Formula  Space group  Functional  Fröhlich coupling α of the more strongly coupled carrier, with r2SCAN's phonons
beta-B2O3  Cmc21  r2SCAN's bands and phonons, by Fröhlich's formula  3.6